Bi2SSb2Te5 [P2/m, No. 10], (001) biaxial strain, ε = +1%
functional: r2SCAN+D3(BJ)
calculated energy gap: 0.32 eV

CuDyGe2Ni [I-4m2, No. 119], uniaxial [100] strain of -1.5%
functional: PBEsol
calculated energy gap: 0.00 eV

Zr2GeAs3 [P-4m2]
functional: r2SCAN
calculated energy gap: 0.00 eV

CoAl2 [Fddd], on the lattice of CoCd2
functional: PBEsol
calculated energy gap: 0.00 eV

Al7As6GaP2 [Pm, No. 6]
functional: TASK
calculated energy gap: 2.37 eV

Pb4Sb2S [I4/mmm]
functional: AM05
calculated energy gap: 0.00 eV

InNa4S8ScY2 [C2/m, No. 12], (100) biaxial strain, ε = +2%
functional: LDA
calculated energy gap: 0.92 eV

AgCo3Cu4 [Cm, No. 8], applied [100]–[010] shear of +3.38%
functional: HSE06
calculated energy gap: 0.00 eV

C5H5Cl3Zr [P21/m, No. 11], at 1.5 GPa
functional: r2SCANh
calculated energy gap: 4.38 eV

Pt3Ru [P4/nmm, No. 129], at 5 GPa
functional: PBEsol+DMFT
calculated energy gap: 0.00 eV

GeOs2PY [I4mm, No. 107]
functional: HSE06
calculated energy gap: 0.00 eV

Co3N2 [I4/mmm]
functional: OFR2
calculated energy gap: 0.00 eV

Mo8Nb [I4/mmm, No. 139]
functional: HSEsol
calculated energy gap: 0.00 eV

LuSe5 [Cmcm, No. 63], at 3 GPa
functional: HSE06+D3(BJ)
calculated energy gap: 0.00 eV

CdHgTe3Zn [I4mm, No. 107], at 1 GPa
functional: PBEsol
calculated energy gap: 0.00 eV

CaMnRuSi2 [I-4m2, No. 119], 120° spiral magnetic order
functional: LDA
calculated energy gap: 0.00 eV

2H-AlCuO2, uniaxial [11-20] strain of +2.4%
functional: DD-r2SCANH
calculated energy gap: 3.81 eV

A15 Nb3Sn [Pm-3n], -1% biaxial strain in the (110) plane
functional: HSE06
calculated energy gap: 0.00 eV
measured: unstrained Nb3Sn (A15, Pm-3n): band gap = 0 eV (a metal, no gap)

As4GaIn5N2 [Cm, No. 8], under biaxial strain of -3% in the (010) plane, other dimensions fixed
functional: r2SCAN
calculated energy gap: 0.00 eV

Br4CrLi2 [C2/m, No. 12], (010) biaxial strain, ε = +1.6%
functional: HSE06
calculated energy gap: 3.03 eV

OTi6 [P-31m, No. 162], uniaxial [0001] strain of +2%
functional: HSE06
calculated energy gap: 0.00 eV

Cs2LiBiCl6 [Fm-3m], on the lattice of Cs2LiInCl6
functional: r2SCAN
calculated energy gap: 4.01 eV

Hg7S3Te4 [R3m]
functional: r2SCAN
calculated energy gap: 0.00 eV

C4H6N6O3 [C2/c, No. 15], (001) biaxial strain, ε = -1.2%
functional: HISS
calculated energy gap: 3.83 eV